First-principles data

Ca4Pd2N(100) surface (I4/mmm), 11.7 Å film by HSE03 (remark: doubtful: the k-mesh, or the interpolation on it, may be too coarse) -> DOS near EF (about ±0.2 eV) 0.373 states/eV per atom
Sr2MnFeO6 (P4/mmm), neutral O vacancy (next to 1 Fe and 1 Mn), 40-atom cell by hybrid DFT (HSE06) -> DOS near EF (about ±0.4 eV) 0.032 states/eV per atom, near-EF spin polarization 92.70 %, total spin magnetic moment of the cell 30 μB, max. atomic spin moment ms 3.970 μB
Mg3Zn3S4Se2 (P3m1), Ga_Zn (site 2 of 3), 1 in 12 by DFT (r2SCAN) (remark: doubtful: the moment doesn't fit the electron count, so bands are partly filled on this k-mesh) -> total spin magnetic moment of the cell 0.581 μB, max. atomic spin moment ms 0.159 μB
BiSBr (P21/m), neutral v_S, 24-atom cell, from the pure elements by r2SCAN+D4 -> formation energy 1.68 eV
Pb3Sn2S3TeSe (Cm) by DFT (r2SCAN) (remark: doubtful: it includes the strain energy of another functional's geometry) -> formation enthalpy -0.51 eV/atom
face-centered cubic La by MACE-MPA-0 (machine-learned potential) -> polycrystalline shear modulus in the Voigt-Reuss-Hill approximation 16.61 GPa, E_VRH 40.20 GPa, second-order elastic constant C11 36.63 GPa, second-order elastic constant C12 16.38 GPa, second-order elastic constant C44 23.14 GPa, Voigt-Reuss-Hill Poisson ratio ν_VRH 0.210; vs measured: C11 = 34.5 GPa (fcc, single crystal, 298 K, metastable fcc phase), C12 = 20.4 GPa (fcc, single crystal, 298 K, metastable fcc phase), C44 = 18 GPa (fcc), Poisson's ratio = 0.28 (fcc, polycrystal, derived from measured elastic moduli); La (P63/mmc): Young's modulus = 39 GPa (polycrystal, 298 K, as-cast ingot with voids and Si impurity, tensile test); La (dhcp, P63/mmc): shear modulus = 14.9 GPa
Nb3SiN (Cmcm) by MACE-MPA-0 (machine-learned potential) -> formation enthalpy -0.85 eV/atom
ordered In0.6Ga0.4Te(110) surface (I4/mmm), 6.1 Å film by hybrid DFT (HSE06) (remark: doubtful: it includes the strain energy of another functional's geometry) -> surface energy γ 0.11 J/m²
TiTaAlN (P-6m2), neutral v_N, 32-atom cell by MVS -> DOS near EF (about ±0.4 eV) 0.402 states/eV per atom
1T-NbTe2 by rVV10 -> DOS near EF (about ±0.4 eV) 0.631 states/eV per atom
ordered AlP0.5As0.5 (R3m), neutral Al_P (site 2 of 4), 48-atom cell by DFT (r2SCAN) -> average displacement of first-nearest-neighbor atoms away from the defect site 0.163 Å, maximum host-atom displacement Δr_max 0.193 Å
MgCd2S3(010) surface (Immm), 10.7 Å film by BEEF-vdW -> CBM depth below vacuum 4.46 eV
Ti2NbSb(110) surface (P4/mmm), 4.9 Å film by r2SCAN+SOC -> surface energy γ 1.36 J/m²
MgBeCd4Zn2Te8 (Cm) by r2SCAN+SOC -> computed Eg 1.24 eV
Pb6S2Se3Te (P-3m1), neutral S vacancy, 36-atom cell, from the pure elements by DFT-PBEsol -> formation energy 2.02 eV
Au5CuSn6(11-20) surface (P-31m), 3.7 Å film by hybrid DFT (HSE06) -> computed Eg 0.00 eV
ZrWCoSi2 (I-4m2) by BEEF-vdW -> DOS near EF (about ±0.2 eV) 0.857 states/eV per atom, near-EF spin polarization -29.87 %, max. atomic spin moment ms 0.925 μB
TiV2(110) surface (I4/mmm), 10.7 Å film by HSEsol -> work function Φ 4.85 eV
TaSi2C3 (I-4m2) by PET-OMAD-S (machine-learned potential) -> bulk modulus B 207 GPa
CoCu3 (C2/m) by MEAM (force field) -> polycrystalline shear modulus in the Voigt-Reuss-Hill approximation 57.30 GPa, E_VRH 153.8 GPa, Voigt-Reuss-Hill Poisson ratio ν_VRH 0.342, longitudinal acoustic velocity (polycrystalline average) 5.204 km/s, aggregate shear-wave velocity VS 2.550 km/s, ΘD (elastic) 375.0 K
Mg2Ir2Ga (P4/mbm), neutral v_Ga, 40-atom cell by mBEEF -> DOS near EF (about ±0.4 eV) 0.382 states/eV per atom
Mg2PdSn2, (101) surface slab, about 9 Å thick (on the ordered crystal's own axes), with Cd for the outermost Mg by optB88-vdW -> work function Φ 4.07 eV
In3Se(10-10) surface (R-3m), 6.8 Å film by EV93 -> DOS near EF (about ±0.2 eV) 0.347 states/eV per atom
RhCoNiAl3 (P4mm) by DFT-PBEsol -> unit-cell parameter a 2.909 Å, unit cell dimension c 8.574 Å